Calculated properties

Calculations on monoclinic intermetallic Ni8Cu2Au (space group C2/m, no. 12) with DFT-PBEsol yield a density of 10.73 g/cm³, a mean distance to the nearest neighbour of 2.440 Å, a lattice constant a of 7.923 Å, a lattice constant b of 3.537 Å, a lattice constant c of 9.076 Å and a β of the conventional cell of 105.0 °.
With DFT (r2SCAN), we obtain for monoclinic Cd5Pb3Sn2Se4Te6 (space group C2, no. 5) a density of 7.099 g/cm³, a mean distance to the nearest neighbour of 2.911 Å, a lattice constant a of 7.566 Å, a lattice constant b of 21.59 Å, a lattice constant c of 7.589 Å and a β of the conventional cell of 109.2 °.
With DFT (r2SCAN), we obtain for tetragonal Mg2HfZrRh2Ga2 (space group P-4m2, no. 115) a density of 8.192 g/cm³, a mean distance to the nearest neighbour of 2.782 Å, a mean distance from Hf to its 8 nearest neighbours of 2.774 Å and a mean distance from Zr to its 8 nearest neighbours of 2.817 Å.
With r²SCAN+D3(BJ), we obtain for monoclinic ZrNbSn2Te7Se (space group Pm, no. 6) a density of 6.231 g/cm³, a mean distance to the nearest neighbour of 2.807 Å, a lattice constant a of 7.291 Å, a lattice constant b of 3.863 Å, a lattice constant c of 13.19 Å and a β of the conventional cell of 90.58 °.
With DFT-PBEsol, we obtain for Mn5Cr3Co4Ge4 (space group P-43m) (remark: doubtful) a density of 8.645 g/cm³, a mean distance to the nearest neighbour of 2.453 Å, a lattice constant a of 5.686 Å, a mean distance from Cr to its 8 nearest neighbours of 2.464 Å and a mean distance from Mn to its 8 nearest neighbours of 2.461 Å.
With DFT (r2SCAN), we obtain for orthorhombic calcium zinc oxide CaZnO2 (space group Pnma, no. 62) a density of 4.763 g/cm³, a mean distance to the nearest neighbour of 2.074 Å, a lattice constant a of 5.590 Å, a lattice constant b of 3.193 Å, a lattice constant c of 10.74 Å and a mean distance from Ca to its 7 nearest neighbours of 2.443 Å.
With DFT (r2SCAN), we obtain for NiAgCu12Ge2 (space group Imm2) a density of 9.148 g/cm³, a mean distance to the nearest neighbour of 2.525 Å, a lattice constant a of 5.174 Å, a lattice constant b of 8.441 Å, a lattice constant c of 8.932 Å and a mean distance from Ag to its 12 nearest neighbours of 2.629 Å.
With DFT (r2SCAN), we obtain for In3Ga2As3PSb (space group Cm) a density of 5.314 g/cm³, a mean distance to the nearest neighbour of 2.545 Å, a lattice constant a of 34.88 Å, a lattice constant b of 4.235 Å, a lattice constant c of 7.307 Å and a β of the conventional cell of 94.13 °.
Calculations on In2AlGa5P6Sb2 (space group Pm) with DFT (r2SCAN) yield a density of 4.521 g/cm³, a mean distance to the nearest neighbour of 2.425 Å, a lattice constant a of 7.029 Å, a lattice constant b of 4.059 Å, a lattice constant c of 13.52 Å and a β of the conventional cell of 100.0 °.
With DFT (r2SCAN), we obtain for monoclinic barium zirconium oxide Ba2Zr3O8 (space group C2/m, no. 12) a density of 5.183 g/cm³, a mean distance to the nearest neighbour of 2.163 Å, a lattice constant a of 12.54 Å, a lattice constant b of 6.633 Å, a lattice constant c of 5.566 Å and a β of the conventional cell of 110.6 °.
With DFT-PBEsol, we obtain for Mg2HgZnSe3S (space group Cm) a density of 4.873 g/cm³, a mean distance to the nearest neighbour of 2.435 Å, a lattice constant a of 8.285 Å, a lattice constant b of 8.316 Å, a lattice constant c of 7.091 Å and a β of the conventional cell of 125.5 °.
Calculations on tetragonal Cs2AgCuBr5Cl (space group I4mm, no. 107) with DFT (r2SCAN) yield a density of 4.629 g/cm³, a mean distance to the nearest neighbour of 2.676 Å, a lattice constant a of 7.474 Å, a lattice constant c of 11.20 Å, a mean distance from Br to its nearest neighbour of 2.412 Å and a mean distance from Cl to its nearest neighbour of 2.409 Å.
Calculations on monoclinic Co8B3C (space group C2/m, no. 12) with DFT (r2SCAN) yield a density of 7.861 g/cm³, a mean distance to the nearest neighbour of 1.916 Å, a lattice constant a of 7.713 Å, a lattice constant b of 6.064 Å, a lattice constant c of 5.908 Å and a β of the conventional cell of 127.9 °.
With DFT (r2SCAN), we obtain for Zr5NbB3C2 (space group C2/m) a density of 6.196 g/cm³, a mean distance to the nearest neighbour of 2.323 Å, a lattice constant a of 10.68 Å, a lattice constant b of 4.754 Å, a lattice constant c of 6.755 Å and a β of the conventional cell of 108.9 °.
With DFT (r2SCAN), we obtain for Sc6O4N (space group C2) a density of 4.311 g/cm³, a mean distance to the nearest neighbour of 2.190 Å, a lattice constant a of 5.481 Å, a lattice constant b of 9.484 Å, a lattice constant c of 5.465 Å and a β of the conventional cell of 109.4 °.
With hybrid DFT (HSE06), we obtain for triclinic InGa3Al4SbAs7 (space group P1, no. 1) a density of 4.612 g/cm³, a mean distance to the nearest neighbour of 2.478 Å, a lattice constant a of 8.184 Å, a lattice constant b of 8.185 Å, a lattice constant c of 8.186 Å and a mean distance from As to its 4 nearest neighbours of 2.495 Å.